DFT results

crystal, symmetry, case, method, remark, result
SnP2O6F2, "P-3, #147", "ultrathin sheet, 1 monolayer", HSEsol, -, ionization potential (IP) 9.95 eV
Ni8Ir2Fe, "C2/m, #12", "(110) slab, film thickness 3.4 Å", HSE, doubtful, E_vac − EF 4.43 eV
LaOH, "R-3m, #166", "(11-20) slab, film thickness 4.0 Å", GGA-PBEsol, -, CBM depth below vacuum 1.28 eV
InAlO3, R3c, "(11-20) surface, 5.1 Å film", HISS, -, CBM depth below vacuum 3.87 eV